Simulation summary

Task: estimate the r²SCAN result for VNbWRu$_3$ intermetallic (No. 99) (+1.6% biaxial strain in the (001) plane).
Answer: density of states within about 0.2 eV of the Fermi level 0.866 states/eV per atom, energy relative to the unstrained cell 7.532 meV/atom and mean in-plane stress, positive in tension 5.295 GPa